Simulation summary

r2SCAN meta-GGA predicts that HgMg2SeTe3Zn [Amm2, no. 38] has an electron effective mass of 0.17 m_e.
DFT-LDA gives BaZn2O3 [Immm] a formation energy of -2.15 eV/atom.
PET-MAD-S 1.6 (machine-learned potential) gives InGa2AsP2 [I-4m2] a volume of 22.9 Å³/atom.
r2SCAN meta-GGA gives AgCo2Hf [P4/mmm, no. 123] (at the lattice parameters of HfCo2Cu) (remark: without LO-TO splitting) a highest zone-center phonon of 289 cm-1.
r2SCAN meta-GGA predicts that CuIr3Rh [Cm, no. 8] has a density of states within about 0.4 eV of the Fermi level of 0.938 states/eV per atom and a highest zone-centre vibration of the computed cell of 219.4 cm⁻¹.
r²SCAN+D3(BJ) gives AsFO [P-1, no. 2] (2 GPa) a longest distance from F to its first shell of neighbours of 1.776 Å and a change in volume of -10.01 %.
DFT (PBEsol) predicts that Ag2Pd3Pt3 [P2/m, no. 10] has a density of states within about 0.4 eV of the Fermi level of 1.182 states/eV per atom, a shear modulus (Hill average) of 62.82 GPa, a Young's modulus (Hill average) of 171.3 GPa, a highest zone-centre vibration of the computed cell of 223.9 cm⁻¹, an energy of mixing from Pt3Ag and Pd3Ag in the R-3m structure of -17.60 meV/atom and a Poisson's ratio (Hill average) of 0.364.
vdW-DF2 gives Rh10NiPt [I4/mmm] a formation energy of 0.00 eV/atom.